Relaxed structures from a DFT study of these cases:
- Fe on Ga's site with added H near the interface of amorphous HfO2 on amorphous InGaZnO4
- Fe on Ga's site near the interface of amorphous HfO2 on amorphous InGaZnO4

They can include metastable forms and reference structures, such as a clean host or a free molecule. Learned potentials proposed many of the starting structures, and made any amorphous part.

A periodic cell (FeGa19HHf40In20O160Zn20, charge -1, net moment 1 μB), relaxed in r2SCAN:
261
Lattice="11 0 0 0 11 0 0 0 26.3517" pbc="T T T"
O 7.899 1.074 0.057
O 6.078 8.411 0.108
In 1.741 9.33 0.255
O 4.395 5.722 0.434
O 5.218 0.085 0.454
Ga 0.874 4.364 0.71
O 3.458 8.278 0.67
In 9.556 2.164 0.915
O 10.382 5.611 0.867
Zn 5.272 2.026 0.988
O 0.218 7.976 1.134
O 7.655 9.803 1.536
Zn 7 7.498 1.588
O 7.197 5.43 1.694
In 4.878 9.575 1.821
In 1.89 1.065 1.909
In 9.714 9.564 1.897
O 0.756 10.311 1.862
O 0.765 2.863 1.974
O 1.86 5.4 1.968
Zn 7.303 0.605 2.116
O 3.676 2.171 2.163
Ga 9.015 5.523 2.225
In 3.668 6.609 2.223
O 6.648 2.414 2.348
O 8.796 7.463 2.321
Ga 0.681 6.797 2.494
O 9.245 3.675 2.619
O 9.281 0.871 2.692
O 5.391 7.754 2.777
O 3.23 10.487 2.781
Zn 2.974 3.792 2.864
Zn 6.238 4.187 2.922
O 2.01 7.864 3.136
O 4.543 4.867 3.45
O 5.868 10.853 3.425
O 10.482 5.938 3.637
Ga 1.681 9.662 3.589
Zn 4.261 0.966 3.69
In 0.106 3.84 3.798
Zn 8.239 2.439 3.897
O 10.338 9.28 3.958
O 1.236 0.645 4.103
O 2.004 4.013 4.537
O 7.691 5.937 4.541
In 9.142 7.579 4.549
In 10.226 0.337 4.672
In 5.817 7.141 4.743
O 3.712 6.812 4.888
Ga 6.84 10.339 4.877
O 6.802 3.216 5.025
O 7.299 8.61 4.974
O 10.085 2.653 5.16
O 8.194 0.604 5.28
O 3.79 1.779 5.361
O 2.24 9.53 5.397
In 3.651 4.796 5.536
Ga 7.265 4.756 5.898
In 2.081 0.649 6.115
Zn 5.497 2.072 6.051
Ga 3.014 8.011 6.06
O 5.643 5.56 6.307
O 5.998 10.995 6.39
O 9.832 7.511 6.531
O 0.04 10.742 6.568
O 4.761 8.409 6.736
Ga 10.547 3.044 6.921
Zn 0.355 8.772 6.88
Ga 7.793 0.863 7.148
O 1.751 7.348 7.175
O 1.064 2.094 7.4
O 8.292 4.781 7.424
O 10.984 4.77 7.376
O 3.251 4.568 7.549
Ga 9.649 6.072 7.621
Ga 4.896 10.045 7.556
O 6.471 2.129 7.73
Zn 5.608 6.921 7.725
O 9.206 2.088 7.837
O 3.236 10.826 7.753
Zn 1.657 5.609 8.007
O 8.566 10.478 8.073
In 10.48 0.319 8.608
O 7.289 7.166 8.65
O 0.654 9.357 8.807
In 7.715 3.368 8.985
Zn 1.9 2.446 9.051
O 5.871 10.309 9.101
Zn 5.256 1.393 9.297
Ga 4.133 4.617 9.251
O 4.526 6.481 9.257
O 10.267 6.568 9.346
In 7.701 9.069 9.276
Ga 2.484 10.233 9.393
O 3.812 2.784 9.505
O 1.322 0.59 9.81
O 3.635 8.903 9.921
O 6.056 4.511 9.989
O 2.364 5.467 10.064
Ga 10.979 8.22 10.058
O 6.764 2.01 10.389
O 3.933 0.338 10.487
O 9.666 0.909 10.531
Ga 3.163 7.21 10.522
O 8.96 3.903 10.604
In 6.33 6.568 10.553
O 9.367 8.897 10.641
Ga 9.593 5.629 10.794
O 1.316 2.839 10.909
Fe 5.088 9.937 10.918
O 1.419 7.866 11.15
O 6.565 8.643 11.084
In 7.854 0.543 11.41
Zn 0.333 0.581 11.514
In 3.215 1.967 11.512
Ga 1.673 4.501 11.611
Zn 6.597 3.393 11.741
O 8.167 6.351 11.671
H 6.064 10.945 11.678
O 10.962 5.206 11.933
O 4.52 6.796 11.907
O 3.496 4.005 12.069
In 9.698 3.126 12.45
In 8.595 8.398 12.564
O 4.373 9.601 12.643
O 0.364 9.995 12.627
O 7.788 2.12 12.938
Ga 4.406 5.293 12.924
Ga 1.062 8.331 12.988
O 10.787 1.58 13.222
O 6.13 4.558 13.181
O 8.243 10.464 13.163
O 2.76 1.103 13.322
Zn 5.532 8.3 13.323
O 10.412 7.482 13.404
O 2.021 6.67 13.479
O 1.252 3.933 13.587
Zn 7.751 5.79 13.721
O 7.191 7.622 13.849
Zn 10.206 10.715 13.942
O 9.383 4.559 13.99
Hf 0.228 5.692 14.124
Zn 3.341 10.331 14.067
Hf 1.456 2.139 14.443
Hf 7.469 0.944 14.705
O 1.898 8.869 14.721
O 4.23 5.493 14.761
O 5.682 2.252 15.111
O 4.712 8.222 15.215
Hf 3 7.133 15.277
Hf 5.668 4.23 15.409
O 0.715 0.343 15.531
O 9.013 10.882 15.514
O 8.486 2.36 15.741
O 7.347 5.197 15.678
O 6.107 10.827 15.745
O 2.908 2.621 15.849
O 0.141 2.834 15.924
O 1.649 5.642 15.856
O 10.198 6.018 15.905
O 3.386 10.718 16.002
Hf 9.197 4.274 16.2
Hf 4.522 1.259 16.526
Hf 10.079 1.182 16.612
Hf 5.823 9.011 16.706
Hf 1.347 9.754 16.684
O 7.523 8.077 16.915
O 2.415 7.869 17.134
O 10.818 8.283 17.11
O 5.398 4.291 17.349
Hf 0.596 6.427 17.438
Hf 1.779 3.381 17.456
O 10.887 4.352 17.661
O 5.078 7.392 17.855
O 10.518 10.619 17.864
O 5.857 1.472 18.041
O 8.311 4.631 17.968
Hf 6.754 6.114 18.142
Hf 9.054 8.786 18.119
O 9.345 2.004 18.321
O 3.479 2.299 18.268
O 2.303 10.294 18.317
O 5.132 9.906 18.492
O 1.036 1.982 18.614
O 2.121 5.165 18.555
O 7.989 10.43 18.582
Hf 3.559 8.513 18.992
Hf 5.228 3.222 19.151
O 8.127 7.205 19.179
Hf 9.834 3.807 19.313
O 10.598 6.143 19.319
Hf 6.316 0.247 19.733
Hf 9.669 0.446 19.654
Hf 2.561 0.86 19.67
O 5.849 5.316 19.7
O 1.674 7.794 19.68
O 9.985 8.914 19.979
O 6.857 2.523 20.16
O 4.567 1.278 20.368
Hf 1.397 5.785 20.368
O 8.643 4.811 20.547
O 0.521 0.182 20.607
O 4.277 7.607 20.637
O 3.003 9.938 20.601
O 0.443 4.048 20.72
O 9.697 2.23 20.779
O 4.178 3.84 20.788
O 8.107 0.193 20.938
Hf 9.27 6.731 20.899
Hf 0.803 9.134 21.032
O 2.278 2.011 21.377
O 5.988 9.927 21.433
Hf 4.69 5.734 21.582
Hf 7.55 3.552 21.734
O 0.176 7.04 21.75
Hf 0.391 2.26 21.881
O 7.906 7.847 21.856
O 2.564 5.95 21.981
Hf 4.191 9.233 22.242
Hf 4.136 2.343 22.316
O 6.527 5.215 22.284
Hf 7.904 9.796 22.4
O 2.089 8.703 22.598
O 10.077 9.564 22.572
O 4.037 0.232 22.835
O 6.171 2.435 22.871
O 8.972 5.668 22.868
O 5.096 7.396 23.077
O 4.16 4.298 23.208
O 8.727 2.911 23.258
Hf 1.544 6.976 23.449
O 0.614 0.83 23.453
O 0.42 3.417 23.523
Hf 7.263 6.739 23.559
O 8.527 0.131 24.017
O 7.256 8.781 24.117
O 3.269 2.129 24.292
Hf 9.695 4.443 24.35
Hf 10.409 10.427 24.379
O 3.978 9.274 24.503
O 6.133 0.326 24.558
Hf 7.324 2.013 24.578
O 0.109 6.038 24.6
O 2.967 6.35 24.698
Hf 4.135 0.249 24.864
O 5.904 5.854 24.88
O 0.63 8.644 24.892
Hf 1.208 2.073 25.006
Hf 4.007 4.36 25.174
O 8.496 6.38 25.263
Hf 4.594 7.43 25.319
O 8.232 3.639 25.597
O 5.576 3.076 25.721
Hf 7.282 10.047 25.794
O 10.809 0.813 25.927
O 10.742 3.348 25.923
Hf 10.167 7.292 25.87
O 9.312 9.265 25.904
O 2.261 3.708 26.001
O 2.393 0.394 26.107
Zn 6.842 4.84 26.251

A periodic cell (FeGa19HHf40In20O160Zn20, net moment 2 μB), relaxed in r2SCAN:
261
Lattice="11 0 0 0 11 0 0 0 26.3517" pbc="T T T"
O 7.879 1.062 0.061
O 6.06 8.411 0.106
In 1.724 9.333 0.248
O 4.389 5.716 0.426
O 5.194 0.093 0.461
Ga 0.874 4.357 0.713
O 3.442 8.28 0.661
In 9.535 2.171 0.895
O 10.383 5.613 0.88
Zn 5.246 2.029 0.987
O 0.206 7.978 1.133
O 7.637 9.796 1.538
Zn 6.981 7.5 1.582
O 7.184 5.433 1.68
In 4.858 9.577 1.819
In 1.882 1.063 1.909
In 9.7 9.561 1.88
O 0.744 10.312 1.866
O 0.758 2.862 1.982
O 1.849 5.39 1.982
Zn 7.275 0.603 2.1
O 3.665 2.177 2.189
Ga 9 5.523 2.224
In 3.643 6.617 2.185
O 8.777 7.461 2.322
O 6.62 2.423 2.358
Ga 0.661 6.793 2.491
O 9.229 3.678 2.624
O 9.253 0.886 2.682
O 5.363 7.752 2.773
O 3.213 10.479 2.801
Zn 2.961 3.799 2.888
Zn 6.192 4.208 2.88
O 1.997 7.853 3.14
O 5.851 10.855 3.432
O 4.524 4.906 3.471
O 10.466 5.941 3.646
Ga 1.66 9.649 3.59
Zn 4.241 0.96 3.703
In 0.095 3.847 3.791
Zn 8.185 2.449 3.862
O 10.313 9.288 3.949
O 1.221 0.637 4.111
O 7.667 5.945 4.533
In 9.112 7.592 4.535
In 10.194 0.357 4.631
O 1.99 4.005 4.569
In 5.788 7.127 4.726
Ga 6.814 10.342 4.887
O 6.788 3.212 5.045
O 3.685 6.838 4.966
O 7.261 8.608 5.003
O 10.112 2.657 5.175
O 8.168 0.615 5.273
O 3.752 1.748 5.39
O 2.182 9.507 5.426
In 3.624 4.82 5.558
Ga 7.254 4.764 5.888
In 2.054 0.626 6.114
Zn 5.457 2.106 6.052
Ga 3.015 8.039 6.14
O 5.632 5.56 6.322
O 5.979 0.023 6.409
O 9.851 7.529 6.512
O 0.003 10.73 6.528
O 4.75 8.45 6.802
Zn 0.35 8.799 6.83
Ga 10.528 3.077 6.927
Ga 7.734 0.898 7.129
O 1.761 7.449 7.325
O 0.006 4.782 7.414
O 8.316 4.815 7.396
O 0.936 1.974 7.541
O 3.212 4.577 7.574
Ga 9.669 6.101 7.611
Ga 4.89 10.091 7.605
O 6.433 2.187 7.736
Zn 5.62 6.938 7.718
O 9.149 2.135 7.8
O 3.201 10.822 7.795
Zn 1.655 5.666 8.072
O 8.533 10.53 8.068
In 10.443 0.402 8.497
O 7.305 7.154 8.651
O 0.618 9.519 8.857
In 7.745 3.421 8.962
Zn 1.876 2.485 9.084
O 5.91 10.345 9.119
In 7.691 9.071 9.229
Zn 5.343 1.52 9.333
Ga 4.128 4.624 9.256
O 4.546 6.496 9.263
O 10.285 6.642 9.334
Ga 2.398 10.111 9.347
O 3.784 2.792 9.526
O 6.053 4.478 9.981
O 3.666 8.971 9.975
O 2.389 5.521 10.082
Ga 10.949 8.297 10.076
O 1.767 0.598 10.171
O 9.886 0.93 10.442
O 6.946 1.99 10.369
In 6.342 6.536 10.548
Ga 3.203 7.246 10.534
O 8.988 3.943 10.6
O 9.316 8.956 10.626
O 4.416 0.531 10.765
Ga 9.608 5.673 10.774
O 1.2 2.952 10.871
O 6.486 8.638 11.018
Fe 5.206 9.991 10.966
O 1.428 7.937 11.119
In 8.103 0.608 11.381
In 3.089 1.923 11.485
Zn 0.419 0.467 11.556
Ga 1.68 4.563 11.609
O 8.179 6.403 11.637
H 6.273 10.771 11.679
Zn 6.728 3.361 11.759
O 10.973 5.281 11.925
O 4.54 6.785 11.919
O 3.438 3.975 12.1
In 9.9 3.185 12.41
In 8.66 8.412 12.594
O 0.199 9.879 12.611
O 4.486 9.625 12.656
O 7.898 2.13 12.919
Ga 4.42 5.245 12.897
Ga 1.058 8.294 12.992
O 6.153 4.547 13.148
O 8.211 10.472 13.107
O 10.794 1.515 13.19
O 2.686 1.032 13.3
Zn 5.548 8.241 13.35
O 2.02 6.633 13.446
O 10.41 7.455 13.441
O 1.146 3.876 13.568
Zn 7.776 5.776 13.712
O 7.234 7.614 13.832
O 9.39 4.555 13.978
Zn 10.21 10.707 13.989
Hf 0.22 5.678 14.148
Zn 3.391 10.324 14.071
Hf 1.441 2.096 14.461
Hf 7.454 0.963 14.677
O 4.244 5.487 14.734
O 1.934 8.863 14.664
O 5.675 2.249 15.079
O 4.717 8.22 15.2
Hf 3.008 7.116 15.252
Hf 5.674 4.226 15.401
O 0.682 0.307 15.512
O 8.971 10.87 15.493
O 8.456 2.35 15.749
O 7.35 5.192 15.667
O 6.095 10.827 15.724
O 2.894 2.608 15.833
O 1.647 5.638 15.836
O 0.116 2.795 15.927
O 10.19 6.005 15.92
O 3.374 10.718 15.997
Hf 9.191 4.258 16.202
Hf 4.529 1.253 16.517
Hf 10.042 1.16 16.615
Hf 5.831 9.012 16.706
Hf 1.352 9.737 16.681
O 7.528 8.076 16.903
O 2.421 7.863 17.101
O 10.827 8.272 17.1
O 5.39 4.271 17.332
Hf 0.6 6.415 17.44
Hf 1.775 3.36 17.46
O 10.888 4.334 17.654
O 5.081 7.384 17.839
O 10.51 10.603 17.854
O 5.858 1.462 18.029
O 8.306 4.617 17.964
Hf 6.756 6.105 18.139
Hf 9.057 8.776 18.114
O 9.34 1.99 18.322
O 3.477 2.281 18.254
O 2.292 10.28 18.311
O 2.12 5.151 18.544
O 5.129 9.899 18.482
O 1.035 1.97 18.623
O 7.988 10.419 18.575
Hf 3.563 8.498 18.984
Hf 5.224 3.21 19.145
O 8.126 7.194 19.171
Hf 9.835 3.796 19.314
O 10.596 6.127 19.311
Hf 6.317 0.241 19.731
Hf 9.669 0.431 19.658
Hf 2.562 0.846 19.668
O 5.847 5.299 19.687
O 1.673 7.777 19.657
O 9.984 8.903 19.972
O 6.852 2.506 20.154
O 4.564 1.269 20.358
Hf 1.397 5.771 20.364
O 8.642 4.798 20.544
O 0.522 0.166 20.604
O 4.277 7.592 20.625
O 3.003 9.922 20.589
O 0.444 4.036 20.715
O 9.697 2.217 20.778
O 4.173 3.83 20.78
O 8.105 0.182 20.934
Hf 9.267 6.721 20.896
Hf 0.806 9.118 21.019
O 2.276 1.998 21.371
O 5.983 9.92 21.425
Hf 4.686 5.722 21.577
Hf 7.543 3.54 21.728
O 0.177 7.03 21.738
O 7.899 7.838 21.847
Hf 0.391 2.248 21.878
O 2.562 5.942 21.977
Hf 4.187 9.227 22.237
Hf 4.131 2.334 22.311
O 6.524 5.205 22.276
Hf 7.899 9.785 22.396
O 2.085 8.694 22.589
O 10.065 9.558 22.567
O 4.031 0.225 22.829
O 6.165 2.422 22.867
O 8.973 5.667 22.863
O 5.09 7.389 23.071
O 4.157 4.289 23.201
O 8.714 2.91 23.259
Hf 1.539 6.968 23.445
O 0.611 0.821 23.452
O 0.412 3.408 23.519
Hf 7.261 6.729 23.551
O 8.515 0.125 24.017
O 7.254 8.768 24.115
O 3.262 2.123 24.287
Hf 9.692 4.434 24.345
Hf 10.4 10.422 24.371
O 3.969 9.268 24.495
O 6.121 0.314 24.561
Hf 7.313 2.002 24.576
O 0.106 6.031 24.599
O 2.962 6.343 24.693
Hf 4.123 0.242 24.86
O 5.899 5.848 24.872
O 0.619 8.639 24.887
Hf 1.201 2.069 25.005
Hf 4.002 4.353 25.167
O 8.493 6.359 25.262
Hf 4.589 7.426 25.303
O 8.239 3.615 25.61
O 5.571 3.071 25.719
Hf 7.274 10.036 25.791
O 10.793 0.814 25.923
O 10.744 3.352 25.922
Hf 10.161 7.283 25.866
O 9.302 9.258 25.906
O 2.261 3.698 26.007
O 2.382 0.394 26.111
Zn 6.852 4.838 26.232

A periodic cell (FeGa19HHf40In20O160Zn20, net moment 4 μB), relaxed in r2SCAN:
261
Lattice="11 0 0 0 11 0 0 0 26.3517" pbc="T T T"
O 7.852 1.055 0.068
O 6.037 8.402 0.108
In 1.71 9.32 0.234
O 4.37 5.713 0.432
O 5.167 0.089 0.464
Ga 0.86 4.343 0.716
O 3.425 8.273 0.663
In 9.517 2.168 0.892
O 10.367 5.602 0.889
Zn 5.226 2.026 0.996
O 0.195 7.968 1.12
O 7.606 9.784 1.538
Zn 6.963 7.507 1.597
O 7.167 5.432 1.687
In 4.828 9.573 1.823
O 0.729 10.3 1.848
In 1.866 1.049 1.908
In 9.678 9.57 1.86
O 0.732 2.848 1.983
O 1.833 5.369 1.986
Zn 7.255 0.601 2.09
O 3.643 2.161 2.193
Ga 8.981 5.514 2.233
In 3.623 6.607 2.197
O 8.77 7.459 2.308
O 6.595 2.422 2.381
Ga 0.635 6.772 2.472
O 9.245 0.854 2.643
O 9.201 3.663 2.647
O 5.341 7.751 2.785
O 3.185 10.455 2.83
Zn 2.938 3.783 2.895
Zn 6.173 4.221 2.889
O 1.97 7.832 3.124
O 5.825 10.858 3.418
O 4.496 4.889 3.471
O 10.444 5.93 3.641
Ga 1.601 9.621 3.573
Zn 4.218 0.951 3.712
In 0.082 3.842 3.795
Zn 8.118 2.465 3.87
O 10.305 9.296 3.926
O 1.197 0.629 4.091
O 7.64 5.978 4.53
In 9.095 7.604 4.516
In 10.16 0.376 4.595
O 1.978 3.989 4.582
In 5.761 7.177 4.755
Ga 6.796 10.372 4.876
O 3.646 6.817 4.952
O 7.26 8.644 4.989
O 6.749 3.264 5.073
O 8.126 0.683 5.223
O 10.154 2.633 5.191
O 3.728 1.731 5.399
O 2.04 9.437 5.431
In 3.628 4.805 5.556
Ga 7.238 4.818 5.905
In 1.991 0.636 6.081
Zn 5.409 2.15 6.096
Ga 2.963 8.007 6.125
O 5.62 5.622 6.342
O 5.947 0.061 6.387
O 9.895 7.517 6.464
O 10.94 10.751 6.498
O 4.715 8.472 6.724
Zn 0.355 8.808 6.762
Ga 10.594 3.05 6.938
Ga 7.727 0.971 7.087
O 0.059 4.765 7.375
O 8.314 4.904 7.406
O 1.779 7.433 7.391
Ga 4.812 10.128 7.503
O 0.968 1.933 7.596
O 3.251 4.492 7.576
Ga 9.753 6.094 7.571
O 6.447 2.223 7.737
Zn 5.565 7.002 7.743
O 3.086 10.741 7.701
O 9.157 2.169 7.777
O 8.442 10.549 8
Zn 1.709 5.612 8.085
In 10.359 0.383 8.447
O 7.201 7.332 8.7
O 0.555 9.522 8.842
In 7.778 3.491 8.952
Zn 1.984 2.303 9.145
O 5.592 10.392 9.139
Ga 4.181 4.552 9.245
Ga 2.324 10.014 9.246
O 4.479 6.474 9.253
O 10.297 6.623 9.309
Zn 5.504 1.453 9.433
In 7.616 9.222 9.359
O 3.903 2.681 9.549
O 6.055 4.524 9.937
O 3.571 8.904 9.977
O 2.385 5.399 10.091
Ga 10.931 8.267 10.067
O 2.107 0.484 10.279
O 10.093 0.952 10.408
O 7.08 2.114 10.373
In 6.326 6.553 10.531
Ga 3.143 7.143 10.527
O 9.076 3.962 10.569
H 7.295 10.586 10.559
O 9.329 8.894 10.665
Ga 9.631 5.696 10.783
O 1.322 2.789 10.935
Fe 4.946 9.902 10.996
O 1.401 7.87 11.108
O 6.302 8.623 11.116
O 4.983 0.662 11.288
In 8.303 0.687 11.384
Zn 0.607 0.558 11.556
In 3.309 1.863 11.55
Ga 1.696 4.44 11.625
O 8.174 6.408 11.633
Zn 6.736 3.346 11.793
O 0.008 5.251 11.924
O 4.496 6.75 11.922
O 3.491 3.926 12.12
In 9.897 3.223 12.436
In 8.664 8.452 12.632
O 4.315 9.543 12.612
O 0.304 9.943 12.609
O 7.971 2.163 12.937
Ga 4.426 5.222 12.914
Ga 1.065 8.318 12.986
O 6.17 4.552 13.149
O 10.829 1.557 13.2
O 8.257 10.516 13.159
O 2.718 1 13.341
Zn 5.5 8.15 13.283
O 10.422 7.476 13.431
O 2.03 6.686 13.483
O 1.208 3.913 13.571
Zn 7.783 5.8 13.693
O 7.217 7.634 13.827
O 9.408 4.596 13.986
Zn 10.262 10.743 13.977
Hf 0.245 5.7 14.148
Zn 3.316 10.299 14.148
Hf 1.478 2.119 14.455
Hf 7.527 0.954 14.686
O 4.26 5.501 14.743
O 1.912 8.88 14.715
O 5.728 2.263 15.077
O 4.699 8.262 15.134
Hf 3.011 7.122 15.28
Hf 5.692 4.233 15.404
O 0.749 0.339 15.547
O 9.057 10.903 15.529
O 7.357 5.218 15.657
O 6.152 10.841 15.723
O 8.521 2.374 15.755
O 2.942 2.629 15.825
O 0.178 2.834 15.915
O 1.661 5.63 15.854
O 10.212 6.031 15.918
O 3.461 10.698 16.053
Hf 9.192 4.292 16.198
Hf 4.564 1.279 16.51
Hf 10.11 1.206 16.645
Hf 5.796 9.04 16.682
Hf 1.311 9.732 16.715
O 7.497 8.113 16.903
O 2.399 7.865 17.12
O 10.807 8.276 17.121
O 5.404 4.275 17.334
Hf 1.788 3.379 17.442
Hf 0.596 6.419 17.452
O 10.878 4.338 17.658
O 5.043 7.384 17.789
O 10.508 10.61 17.874
O 5.858 1.466 18.041
O 8.296 4.643 17.958
Hf 6.732 6.121 18.134
Hf 9.033 8.793 18.116
O 9.335 2.003 18.339
O 3.478 2.303 18.259
O 2.283 10.27 18.325
O 5.136 9.885 18.497
O 1.035 1.944 18.55
O 2.111 5.161 18.553
O 7.982 10.437 18.597
Hf 3.55 8.502 18.985
Hf 5.22 3.221 19.152
O 8.103 7.209 19.166
Hf 9.814 3.816 19.317
O 10.58 6.127 19.315
Hf 6.3 0.236 19.742
Hf 9.641 0.445 19.669
Hf 2.551 0.854 19.656
O 5.822 5.321 19.682
O 1.656 7.78 19.665
O 9.965 8.893 19.979
O 6.843 2.521 20.163
O 4.553 1.271 20.36
Hf 1.381 5.774 20.372
O 8.617 4.814 20.544
O 0.501 0.179 20.602
O 4.263 7.595 20.624
O 2.988 9.929 20.594
O 0.436 4.029 20.702
O 9.672 2.234 20.794
O 4.165 3.834 20.785
Hf 9.249 6.736 20.892
O 8.083 0.192 20.954
Hf 0.788 9.126 21.02
O 2.262 2.002 21.358
O 5.966 9.916 21.434
Hf 4.669 5.726 21.58
Hf 7.539 3.542 21.738
O 0.157 7.028 21.744
Hf 0.378 2.247 21.878
O 7.878 7.836 21.854
O 2.546 5.944 21.982
Hf 4.165 9.228 22.239
Hf 4.117 2.334 22.311
O 6.504 5.203 22.277
Hf 7.878 9.784 22.405
O 2.064 8.695 22.589
O 10.045 9.56 22.565
O 4.014 0.224 22.83
O 6.149 2.424 22.872
O 8.951 5.656 22.867
O 5.07 7.386 23.074
O 4.137 4.288 23.205
O 8.694 2.905 23.279
O 0.595 0.817 23.449
Hf 1.517 6.97 23.448
O 0.395 3.406 23.518
Hf 7.241 6.721 23.552
O 8.494 0.118 24.025
O 7.237 8.759 24.122
O 3.243 2.118 24.285
Hf 9.672 4.43 24.354
Hf 10.381 10.421 24.37
O 3.945 9.265 24.499
O 6.1 0.307 24.563
Hf 7.287 2 24.586
O 0.085 6.028 24.603
O 2.939 6.34 24.698
Hf 4.103 0.24 24.86
O 5.878 5.84 24.875
O 0.595 8.634 24.88
Hf 1.185 2.065 25.002
Hf 3.986 4.35 25.171
O 8.472 6.343 25.269
Hf 4.569 7.422 25.307
O 8.224 3.605 25.632
O 5.552 3.063 25.725
Hf 7.249 10.028 25.794
O 10.772 0.812 25.918
O 10.73 3.347 25.922
Hf 10.137 7.278 25.868
O 9.283 9.255 25.91
O 2.248 3.688 26.009
O 2.361 0.388 26.108
Zn 6.841 4.843 26.236
